Crystal & System & Theory & Remark & Calculated band gap (counting any defect levels) [eV] \\
\hline
monoclinic (P21/c) HfO2 with Cr on 6.25% of the cation sites and compensating vacancies on 1.56% of the O sites & stress-free, one quasi-random Hf30Cr2O63 cell & HSE06 hybrid DFT & not checked against measurements & 4.09 \\